Calculated properties

We ran r²SCAN on a (111) slab of tetragonal TaNiPt2 (I4/mmm, No. 139) (treated as non-magnetic) and found that its surface energy γ is 2.55 J m⁻².
When a (0001) slab of trigonal Sb2Se (P-3m1, No. 164) is calculated with r²SCAN+rVV10, the surface energy γ is 0.21 J m⁻².
When the (113) surface of Th4NiGe8 (Pmm2) (no spin) is calculated with r²SCAN, the surface energy γ is 1.10 J m⁻².
We ran r²SCAN+rVV10 on a (10-1) slab of monoclinic Ba2Ag2HfSe5 (C2/m, No. 12) and found that its surface energy γ is 0.57 J m⁻².
When the (21-30) surface of Mn6Si2B (P-62m) is calculated with r²SCAN, the surface energy γ is 2.07 J m⁻².
When a (101) slab of D022 TiAl3 is calculated with r²SCAN, the surface energy γ is 1.88 J m⁻².
When a (211) slab of tetragonal Cr2B (treated as non-magnetic) is calculated with r²SCAN, the surface energy γ is 3.63 J m⁻².
When the (101) surface of Th2RuSi3 (Imm2) is calculated with r²SCAN, the surface energy γ is 1.49 J m⁻².
We ran r²SCAN+rVV10 on a (101) slab of tetragonal NiGa2 (I4/mmm, No. 139) (treated as non-magnetic) and found that its surface energy γ is 1.50 J m⁻².
We ran r²SCAN on a (20-3) slab of monoclinic Ho3Fe2Ge4 (C2/m, No. 12) and found that its surface energy γ is 1.10 J m⁻².
We ran r²SCAN on a (0001) slab of hexagonal Ti2AlB6 (P6/mmm, No. 191) and found that its surface energy γ is 1.56 J m⁻².
When a (01-14) slab of trigonal Sc3OsCu2 (P-3m1, No. 164) is calculated with r²SCAN, the surface energy γ is 1.61 J m⁻².
When the (101) surface of W2Al (P42/mnm) is calculated with r²SCAN, the surface energy γ is 2.93 J m⁻².
We ran r²SCAN on a (001) slab of tetragonal Y5AlSe4 (I4/m, No. 87) and found that its surface energy γ is 0.64 J m⁻².
We ran r²SCAN on the (10-12) surface of Y2FeRh3 (P63/mmc) and found that its surface energy γ is 1.65 J m⁻².
When the (103) surface of ThNi5P2 (Immm) (no spin) is calculated with GGA-PBEsol, the surface energy γ is 1.60 J m⁻².